Relaxed structures from a DFT study of Cl on O's site next to Ge on Zr's site in ZrO2 (P21/c); on the O site with 3 Zr at a mean 2.09 Å

They can include metastable forms, forms that only their symmetry keeps from distorting, and reference structures, such as a clean host or a free molecule. Many lattices were held, and may come from another functional. Learned potentials proposed many of the starting structures, and made any amorphous part.

A supercell with the defect (1 Cl, 1 Ge, 95 O and 47 Zr atoms, net moment 1 μB), relaxed in HSE06:
144
Lattice="-4.2917 -10.4497 -5.2508 4.2917 -10.4497 5.2508 -11.1685 5.2249 5.2802" pbc="T T T"
Zr -3.39 -10.261 -3.758
O -4.955 -9.144 -2.761
O -4.514 -6.61 -2.521
O -4.517 -11.816 -2.41
O -2.606 -14.774 -1.828
O -7.776 -9.563 -1.843
O -2.628 -9.578 -1.838
O -2.737 -4.428 -1.785
Zr -6.063 -10.672 -1.501
Zr -6.104 -5.525 -1.535
Zr -3.805 -13.302 -1.051
Zr -8.981 -8.073 -1.085
Zr -3.813 -8.081 -1.107
O -2.104 -17.372 -0.785
O -7.256 -12.161 -0.779
O -2.099 -12.172 -0.774
O -7.268 -6.982 -0.77
O -2.097 -6.976 -0.799
O -12.414 -6.927 -0.771
O -0.195 -19.588 -0.157
O -5.381 -14.424 -0.095
O -0.218 -14.393 -0.113
O -10.532 -9.17 -0.108
O -5.381 -9.191 -0.112
O -0.232 -9.178 -0.135
O -10.54 -3.956 -0.101
O -5.479 -4.021 -0.092
O -0.245 -3.995 -0.076
O -10.077 -6.497 0.143
O -4.924 -6.516 0.118
O -4.934 -11.729 0.171
O -3.049 -13.969 0.824
O -8.199 -8.744 0.817
O -3.052 -8.74 0.803
O -13.338 -3.518 0.817
O -8.232 -3.484 0.833
O -3.089 -3.496 0.769
Zr -1.318 -18.096 1.079
Zr -6.5 -12.84 1.128
Zr -1.337 -12.838 1.095
Zr -11.651 -7.624 1.118
Zr -6.486 -7.62 1.12
Zr -1.345 -7.618 1.101
Zr -11.639 -2.385 1.133
Zr -6.528 -2.378 1.14
Zr -1.272 -2.446 1.235
Zr 0.915 -15.453 1.528
Zr -4.247 -10.235 1.543
Zr 0.901 -10.189 1.452
Zr -9.405 -5.013 1.549
Zr -4.241 -5.008 1.534
Zr 0.932 -5.01 1.518
Zr -4.226 0.199 1.525
Zr -4.259 -15.467 1.552
Zr -9.393 -10.225 1.562
O -2.566 -16.617 1.844
O -2.533 -11.343 1.836
O -7.68 -6.113 1.838
O -2.526 -6.114 1.832
O -7.702 -0.864 1.834
O -2.52 -0.928 1.816
O -7.685 -11.344 1.872
O -12.815 -6.12 1.869
O -0.736 -14.376 2.506
O -5.812 -14.325 2.526
O -10.951 -9.099 2.534
O -5.811 -9.107 2.531
O -0.64 -9.121 2.503
O -10.964 -3.876 2.528
O -5.806 -3.874 2.516
O -5.807 1.338 2.504
O -0.644 -3.907 2.552
O -0.214 -11.834 2.738
O -5.349 -6.569 2.743
O -5.361 -17.03 2.771
O -10.497 -11.77 2.767
O -5.355 -11.79 2.785
O -10.494 -6.566 2.78
O -0.209 -6.571 2.757
O -10.529 -1.326 2.776
O -5.371 -1.334 2.751
O 1.722 -9.43 3.311
O -8.637 -14.771 3.413
O -3.507 -14.816 3.449
O -3.481 -9.567 3.438
O -8.638 -4.331 3.442
O -3.471 -4.325 3.42
O -8.652 0.935 3.431
O -8.633 -9.558 3.473
Zr -6.928 -15.894 3.748
Zr -1.773 -10.677 3.724
Zr -12.081 -5.45 3.739
Zr -1.774 -5.458 3.745
Zr -6.918 -5.438 3.736
Zr -6.938 -0.175 3.72
Zr -12.057 -10.661 3.759
Zr -6.909 -10.661 3.764
Zr -12.101 -0.214 3.772
Zr 0.242 -13.415 4.142
Cl 2.387 -12.256 4.118
Zr -9.792 -13.265 4.188
Zr -4.681 -13.288 4.172
Zr -4.681 -8.055 4.164
Zr -9.809 -8.044 4.191
Zr 0.47 -8.03 4.165
Zr -9.838 -2.818 4.153
Zr -4.677 -2.828 4.158
Zr -9.89 2.464 4.188
O -8.121 -1.685 4.44
O -8.101 -12.156 4.498
O -2.947 -12.195 4.46
O -8.094 -6.954 4.472
O -2.953 -6.962 4.453
O -1.078 -9.202 5.13
O -6.237 -3.942 5.13
O -6.25 -9.157 5.175
O -5.758 -6.48 5.333
O -0.633 -11.761 5.368
O -10.931 -11.7 5.397
O -5.784 -11.704 5.405
O -10.932 -6.479 5.397
O -0.632 -6.511 5.385
O -10.948 -1.279 5.402
O -5.785 -1.241 5.372
O -10.829 3.791 5.625
O 1.256 -8.765 6.014
O -3.908 -3.497 6.042
O -9.087 -3.437 6.029
O -9.091 -8.654 6.147
O -3.916 -8.719 6.056
O -9.028 1.673 6.058
Zr -7.355 -2.327 6.307
Zr -7.325 -7.562 6.4
Zr -2.199 -7.63 6.362
Zr -5.135 -10.191 6.821
Zr -5.076 -5.038 6.77
O -8.401 -5.865 6.966
O -8.551 -11.327 7.102
O -3.341 -6.084 7.06
O -8.537 -0.888 7.111
O -6.665 -3.791 7.721
O -6.73 -9.102 7.812
O -6.068 -6.602 7.912
Ge -7.79 -4.955 8.629
